According to HSE06, TaRh2Al (space group P4/mmm) (remark: without LO-TO splitting) has a maximum zone-center phonon frequency (no LO-TO splitting) of 346 cm⁻¹.
At the HSE06 level, MgSe (space group F-43m) (on the lattice of MgPo) (remark: without LO-TO splitting) shows a maximum zone-center phonon frequency (no LO-TO splitting) of 143 cm⁻¹.
At the PET-MAD-S 1.6 (machine-learned potential) level, Ag$_{4}$Si (space group Cmmm) (remark: without LO-TO splitting) shows a maximum zone-center phonon frequency (no LO-TO splitting) of 286 cm⁻¹.
At the PET-OMAD-S (machine-learned potential) level, half-Heusler LiCdAs (space group F$\bar{4}$3m) (remark: without LO-TO splitting) shows a maximum zone-center phonon frequency (no LO-TO splitting) of 258 cm⁻¹.
At the SevenNet-l3i5 (machine-learned potential) level, ZnSnCl$_{6}$ (space group R$\bar{3}$) (remark: without LO-TO splitting) shows a maximum zone-center phonon frequency (no LO-TO splitting) of 291 cm⁻¹.
At the r2SCAN level, CaAg$_{4}$P$_{2}$ (space group Cmmm) (under 5 GPa) (remark: without LO-TO splitting) shows a maximum zone-center phonon frequency (no LO-TO splitting) of 440 cm⁻¹.
At the r2SCAN+rVV10 level, MoS$_{3}$ (space group Pnma) (remark: without LO-TO splitting) shows a maximum zone-center phonon frequency (no LO-TO splitting) of 555 cm⁻¹.
At the PBEsol level, MoCr$_{7}$ (space group I4/mmm) (+1% equibiaxial strain in (001)) (remark: without LO-TO splitting) shows a maximum zone-center phonon frequency (no LO-TO splitting) of 329 cm⁻¹.
According to PET-MAD-S 1.6 (machine-learned potential), Ru$_{2}$Al$_{3}$ (space group I4/mmm) ((110) biaxial strain, ε$_{∥}$ = -4.5%, ε$_{⊥}$ = 0) (remark: without LO-TO splitting) has a maximum zone-center phonon frequency (no LO-TO splitting) of 476 cm⁻¹.
According to r2SCAN, Ta$_{2}$Fe$_{2}$Ir$_{3}$Rh (space group Fmmm) (remark: without LO-TO splitting) has a maximum zone-center phonon frequency (no LO-TO splitting) of 243 cm⁻¹.
According to r2SCAN, ordered Al$_{0.5}$In$_{0.5}$GaS$_{2}$Se (space group P1) (+1.6% [010] uniaxial strain) (remark: without LO-TO splitting) has a maximum zone-center phonon frequency (no LO-TO splitting) of 430 cm⁻¹.
At the PET-MAD-S 1.6 (machine-learned potential) level, NiAs-type NbS (remark: without LO-TO splitting) shows a maximum zone-center phonon frequency (no LO-TO splitting) of 378 cm⁻¹.
According to PET-MAD-S 1.6 (machine-learned potential), CdGa$_{2}$SiN$_{4}$ (space group I$\bar{4}$2m) (under 10 GPa) (remark: without LO-TO splitting) has a maximum zone-center phonon frequency (no LO-TO splitting) of 871 cm⁻¹.
At the HSE06 level, VRu$_{2}$Zn (space group P4/mmm) (-0.5% [110] uniaxial strain) (remark: without LO-TO splitting) shows a maximum zone-center phonon frequency (no LO-TO splitting) of 300 cm⁻¹.
According to r2SCAN, Ta3Mn2Fe (space group P4/mmm) (remark: without LO-TO splitting) has a maximum zone-center phonon frequency (no LO-TO splitting) of 291 cm⁻¹.
According to SOGGA, Ca$_{3}$AlO (space group Pm$\bar{3}$m) (-0.5% [110] uniaxial strain) (remark: doubtful: the k-mesh, or the interpolation on it, may be too coarse; without LO-TO splitting) has a maximum zone-center phonon frequency (no LO-TO splitting) of 287 cm⁻¹.